Computed values

trigonal Fr2BiF6 (space group P-3m1); HSE06 (remark: doubtful: it includes the strain energy of another functional's geometry); formation energy -2.42 eV per atom
hexagonal CaC6 (space group P6_3/mmc), substitutional B impurity at the C site, with 2.08% boron; r²SCAN+D4; density of states within about 0.4 eV of the Fermi level 0.185 states/eV per atom
cubic CdHfF6 (space group Fm-3m), (001) surface, 12.6 Å thin film; optPBE-vdW (remark: doubtful: it includes the strain energy of another functional's geometry); surface energy 0.37 J/m²
rhombohedral Pd8AuSn6 (space group R-3); MS1; density of states within about 0.4 eV of the Fermi level 0.380 states/eV per atom
SrGa4O7 (space group C2/c), Sn substituting for Ga (site 1 of 2), 1 in 8; HSE06; computed widest gap near the Fermi level 3.679 eV; computed gap between filled and empty levels 0.000 eV
GaAl6P2As5 (space group R3m), Sn substituting for Al (site 6 of 6), 1 in 18; r²SCAN; lattice constant a 4.001 Å; lattice constant c 68.03 Å; mean distance from the doped site to its 4 nearest neighbours 2.626 Å; change in volume per atom 1.334 %
tetragonal RuAuZn2 (space group P4/mmm), neutral Ru-on-Au antisite defect, 32-atom host supercell; optB88-vdW; density of states within about 0.4 eV of the Fermi level 0.628 states/eV per atom
triclinic AlIn3Se10 (space group P1); LDA (remark: doubtful: it includes the strain energy of another functional's geometry); energy of mixing from In2Se5 and Al2Se5 in the Cc structure 6.301 meV/atom
beta-PdCu, substitutional Si impurity at the Pd site, 1 out of 16; HSE06; substitution energy -0.47 eV
rhombohedral Sr3CaIrO6 (space group R-3c), substitutional F impurity at the O site, 1 out of 24; PBEsol; net spin moment of the cell 2.972 μB; largest spin moment on one atom 0.428 μB
Pb2SSe, sheet; LDA (remark: doubtful); electron affinity 3.33 eV
tetragonal CsMg4Bi3 (space group P4/mmm), neutral Bi vacancy (4-fold site), 32-atom host supercell; r²SCAN+rVV10; net spin moment of the cell 1 μB; largest spin moment on one atom 0.062 μB